Computed values

[ωB97M-V/C-PCM//B3LYP-D4] reaction SiF₃-OAl(OH)₂(H₂O) + HF (aqueous Si–O cleavage, Al silicate cluster model), 3 extra explicit H2O, [etchant] = 1 M, associative pathway (remark: this method missed its lab check; includes the metal's uptake of water; the metal may hold too few waters; forms with a further bridge, which can be much lower, were left out): Gibbs energy of the third intermediate relative to the separated reactants (adduct, 25 °C) = -28.0 kJ/mol, Gibbs energy of the fourth intermediate relative to the separated reactants (adduct, 25 °C) = -29.8 kJ/mol, Gibbs energy of the fifth transition state relative to the separated reactants (Si-O breaks, 25 °C) = 6.9 kJ/mol, Gibbs energy of the product complex relative to the separated reactants (25 °C) = -10.2 kJ/mol
[optB88-vdW//rev-vdW-DF2] CH₃CH₂I(ads) → CH₃CHI(ads) + H(ads) on Ir(111) at an I precoverage of 4.8 nm⁻², surface cell area 1.03 nm² (remark: the same calculation in rev-vdW-DF2 missed its lab check on clean surfaces' barriers; an adsorbed state may be short-lived): reverse activation barrier from the separately adsorbed products = 0.87 eV
[r2SCAN+rVV10] (110)-oriented silicon with hydrogen surface termination outside the reaction site, band of the Si-H stretch of SiH bonded to three Si (2 modes per cell) beside the reacting site before the step Ge2H6(g) → GeH3* + GeH3* (at two bonded surface atoms (bare Si and bare Ge)), cell area 1.3 nm²: mean length of the stretching bonds = 1.496 Å, Cartesian force constant between the bond's two atoms (along the bond) = 15.7 eV/Å²
[DFT-r2SCAN] atom of chlorine in place of silicon at the coincidence boundary between Si-terminated (111) CoSi₂ and N-terminated (0001) TaN of the WC structure type, most compressed Si site, solute density 1/0.86 nm⁻², coincidence cell 7:12, twist 10.9°, ε(TaN) = -2.2%, -2.2% (remark: not checked against measurements; an idealized interface, with no sites tried inside the TaN; a lower structure may exist; the clean interface may be only metastable; the solute relaxes over 1 Å off that site): segregation energy from a substitutional site in bulk CoSi2 (negative if bound) = 1.01 eV
[RPBE//r2SCAN+rVV10] OH-terminated SiO₂(101) (α-cristobalite, single silanols, 4.9 OH nm⁻²), etch step (*O)3Si(CH3) + HF(g) + H2O(g) → (*O)3SiF + CH4(g) + H2O(g) (HF replacing CH3, with H2O as the proton's relay), 1.63 nm² surface cell (remark: not checked against measurements): co-adsorption energy of both molecules before reaction (negative if bound) = -0.77 eV, reaction energy (from the separated reactants to the separated products, at the best site found) = -1.49 eV
[RPBE on rescaled PBEsol geometries] Cu (#225), cobalt as a solute on the (111) face, unreconstructed stepped (332) surface, 11.7 Å wide terraces, close-packed B steps with triangular microfacets, decorated with one Co adatom every 7.6 Å along the edge: magnetic moment of Co = 1.9 μB
[harmonic transition-state theory on RPBE//rev-vdW-DF2] the reaction RuCp2* + O* → Ru(cyclo[CCHCHCHCH])(Cp)* + OH* on Ru(0001) precovered with 10.1 O per nm², 1.59 nm² cell (remark: the barrier may be too high, as the path starts above the reactants' lowest state; may be too fast, as any rise to the separated fragments isn't counted): log10 of the forward rate constant in s⁻¹ (200 °C, per site at unit coverages) = -7.3, log10 of the forward rate constant in s⁻¹ (300 °C, per site at unit coverages) = -3.8, log10 of the forward rate constant in s⁻¹ (400 °C, per site at unit coverages) = -1.4
[DFT-r2SCAN] an O vacancy with added F near the interface of SiO2 on Si0.75Ge0.25(001) strained to Si, 0.3 Å into the Si0.75Ge0.25 from interface 1 (remark: one site in one model; not checked against measurements): passivation reaction energy (negative if exothermic) exchanging atoms with F2 molecules (Fermi level at mid-gap of Si0.75Ge0.25) = -3.72 eV, passivation reaction energy (negative if exothermic) from HF, releasing 1/2 H2 (Fermi level at mid-gap of Si0.75Ge0.25) = -0.91 eV